- monoclinic SnSi₅C₆ [Pm, #6]: PET-MAD-S 1.6 (machine-learned potential) shear modulus (Hill average) 157.1 GPa, Young's modulus (Hill average) 372.1 GPa, highest zone-centre vibration of the computed cell 890.6 cm⁻¹, Poisson's ratio (Hill average) 0.184, Vickers hardness (empirical estimate) 23.72 GPa, longitudinal speed of sound in a polycrystal 9.981 km/s
- rhombohedral Hf₈C₅ [R3̄m, #166]: DFT (r2SCAN) density of states within about 0.4 eV of the Fermi level 0.365 states/eV per atom
- anatase-type SnO2 [I41/amd], Bi substituting for Sn, 1 in 10: DFT (LDA) substitution energy 2.71 eV
- In4Al4As3Sb5 [Cm], neutral In-on-Sb antisite (site 3 of 5), 48-atom cell: r2SCAN+D4 (remark: doubtful: the moment doesn't fit the electron count, so bands are partly filled on this k-mesh) net spin moment of the cell 1.111 μB, largest spin moment on one atom 0.088 μB
- monoclinic FeNiB₂ [P2₁/m, #11]: DFT (LDA) density of states within about 0.2 eV of the Fermi level 0.399 states/eV per atom
- titanium monosilicide (TiSi), thin film exposing the (001) face, ~10 Å thick, outermost Si replaced by Sn: DFT-PBE mean distance to the nearest neighbour 2.532 Å, height between the outermost atoms 10.19 Å, distance from a replaced site to the nearest atom of the rest of the film 2.697 Å
- rhombohedral ordered Al₀.₇₅In₀.₂₅ [R3̄m, #166], neutral antisite In on the Al sublattice, -1.5% biaxial strain in the (111) plane, 36-atom supercell: DFT (r2SCAN) density of states within about 0.4 eV of the Fermi level 0.414 states/eV per atom
- trigonal ordered ZnS₀.₂₅Se₀.₂₅Te₀.₅ [P3m1, #156]: SevenNet-l3i5 (machine-learned potential) formation energy -0.57 eV/atom
- InGaAl2P4 [R3m]: PBE+D3(BJ) (remark: doubtful: the cell and its end members may not have kept one structure) energy of mixing from InAlP2 and GaAlP2 in the R3m structure 8.811 meV/atom
- triclinic TeSe₅ [P1, #1], neutral Se vacancy (site 1 of 5), 30-atom host supercell: DFT-PBE mean outward shift of the defect site's first shell of neighbours -0.150 Å, largest shift of a host atom 0.256 Å
- Fe3Co2Pd [Cmmm]: MACE-MPA-0 (machine-learned potential) (remark: doubtful: it relaxed to a cell whose proportions differ from the given one's by over 8%; without LO-TO splitting) highest zone-center phonon 275 cm-1
- D022 VPt₃, (100) slab, film thickness 5.8 Å: DFT-PBE surface energy 2.45 J/m2
- wurtzite ZnSe [P63mc], (10-10) surface, 14.0 Å film: HSE06+D3(BJ) electron affinity 3.70 eV [lab value: ZnSe (cubic, F-43m): electron affinity = 4.09 eV]
- HfTiN2 [P4/mmm], (110) surface, 8.8 Å film: RPBE work function 2.07 eV
- rhombohedral InBP₂ [R3m, #160], (112̄0) slab, film thickness 5.5 Å: PET-MAD-S 1.6 (machine-learned potential) surface energy 0.33 J/m2
- Cd2Zn3S5 [Cm], Tl substituting for Cd (site 1 of 2), 1 in 6: DFT-PBE (remark: doubtful: the moment doesn't fit the electron count, so bands are partly filled on this k-mesh) net spin moment of the cell 0.778 μB, largest spin moment on one atom 0.128 μB
- monoclinic Hf₄CN₃ [C2/m, #12], (010) slab, film thickness 6.4 Å: DFT-PBEsol density of states within about 0.2 eV of the Fermi level 0.486 states/eV per atom
- vacancy-ordered double perovskite cesium hexachlorostannate(IV) [Fm3̄m, #225], (111) slab, film thickness 17.9 Å: DFT-PBEsol surface energy 0.07 J/m2
- rhombohedral MgTiNi₂Bi₂ [R3m, #160], (112̄0) slab, film thickness 8.6 Å: PW91 (remark: doubtful: the gap is so narrow that the bands may be crossed or inverted) theoretical band gap 0.10 eV
- tetragonal gallium niobate (GaNbO₄) [I4̄m2, #119]: DFT-PBEsol theoretical smallest direct gap 2.089 eV
- delafossite CuInO2 [R-3m], (10-10) surface, 5.8 Å film: RPBE (remark: doubtful: it includes the strain energy of another functional's geometry) surface energy 1.00 J/m2
- monoclinic strontium sulfite (SrSO₃) [P2₁/m, #11]: revPBE+D3(BJ) theoretical widest gap near the Fermi level 4.529 eV, theoretical gap between filled and empty levels 4.529 eV
- Co2PAs [Pmn21], (010) surface, 15.6 Å film: DFT-PBEsol mean distance to the nearest neighbour 2.235 Å, distance between the film's outermost nuclei 14.95 Å, shortest distance between two atoms 2.172 Å
- orthorhombic lithium chromate(V) (Li₃CrO₄) [Pmn2₁, #31], F incorporated on the O sublattice (site 2 of 3), 6.25% F substitution: DFT (LDA) theoretical widest gap near the Fermi level 2.605 eV, theoretical gap between filled and empty levels 0.000 eV
- trigonal Si₅C₃Ge₂ [P3m1, #156], neutral C vacancy (site 2 of 3), 30-atom simulation cell, with respect to the elemental phases: AM05 (remark: doubtful: it includes the strain energy of another functional's geometry) formation energy -1.61 eV
- cubic niobium(IV) carbide: DFT (LDA) density of states within about 0.4 eV of the Fermi level 0.371 states/eV per atom
- cubic SrTiO3 [Pm-3m], neutral Ti-on-Sr antisite, 40-atom cell, from the pure elements: DFT (r2SCAN) (remark: doubtful: it includes the strain energy of another functional's geometry) formation energy 4.43 eV
- Mg3CdF8 [Cmcm], In substituting for Mg (site 2 of 2), 1 in 6: PBE+D3(BJ) theoretical widest gap near the Fermi level 3.958 eV, theoretical gap between filled and empty levels 0.000 eV
- In3GaTe4 [I-42m], (100) surface, 12.4 Å film: HSEsol theoretical smallest direct gap 0.649 eV
- zinc-blende gallium(III) nitride, (110) slab, film thickness 6.4 Å: DFT-PBEsol ionization potential 5.86 eV [lab value: GaN (P63mc): ionisation energy = 7.5 eV (p-type; sum of electron affinity and band gap)]
- BaSrCr2O6 [Fm-3m]: DFT-PBEsol largest spin moment on one atom 1.580 μB
- ScTiN2 [R-3m], neutral Ti-on-Sc antisite, 28-atom cell, from the pure elements: MACE-MPA-0 (machine-learned potential) formation energy 0.45 eV